DFT results

rev-vdW-DF2 gives solid Mo(C5H8N2)(CO)5 (C5H8N2 has SMILES Cn1[c-][n+](C)cc1) (molecular crystal, space group Cc, 4 formula units per primitive cell, hypothetical packing copied from the Cr analogue) a ⟨Mo–C⟩ of 2.074 angstrom, a closest approach of oxygen and hydrogen atoms in different molecules of 2.32 angstrom, a closest approach of oxygen and carbon atoms in different molecules of 2.98 angstrom, a closest approach of carbon and hydrogen atoms in different molecules of 2.74 angstrom and a closest approach of molybdenum and carbon atoms in different molecules of 4.26 angstrom.